Calculated properties

Mo1 S4 V1 [P-6m2, hexagonal], at 0.5 GPa by LDA => average DOS within approximately ±0.2 eV of the Fermi level 0.508 states/eV per atom, largest local magnetic moment (spin contribution) 0.000 μ_B